Computed values

O5 Sc1 Y1 Zr1 in #1 by r2SCAN → volume 13 Å³/atom
bismuth triselenide in #227 by HSE06 → calculated least direct gap 1.31 eV; vs lab value: Bi2Se3 (tetradymite, R-3m): band gap = 0.27 eV (298 K)
MnIr2B2 in P-3m1 by r2SCAN → shear modulus 85 GPa, Young's modulus 225 GPa
CoHfS3 in P21/m by HSE06+D3 → calculated least direct gap 1.62 eV, density 5.84 g/cm³
Hf1 Li2 N8 Sc4 V2 in #7 by r2SCAN → energy of formation -1.7 eV/atom
CrSn in R3, (10-11) surface by r2SCAN → surface energy 0.6 J/m2
Al4 Cu1 La1 O24 Os4 Sr6 in #1 by r2SCAN+U → net moment 0.0 μB/atom
Co1 Ni3 O4 in #166 by HSE06 → energy of formation -1.5 eV/atom
Li2 Mn2 Te3 in #164 by r2SCAN+rVV10 → density 4.45 g/cm³, energy above competing phases 74 meV/atom, cohesive energy 3.28 eV/atom
Ga1 O4 Sc3 in #11 by r2SCAN → net moment 0.0 μB/atom
Na1 O8 V4 in #2 by r2SCAN+U (remark: the magnetic order is undecided) → largest atomic moment 1.38 μB, magnetisation 0.40 T, lead of parallel spins over the best other order 2 meV per magnetic atom
Ge5 Pt4 in #62 by r2SCAN → density 12.30 g/cm³, energy above competing phases 7 meV/atom, cohesive energy 5.11 eV/atom, states at Fermi level 0.25 per eV per atom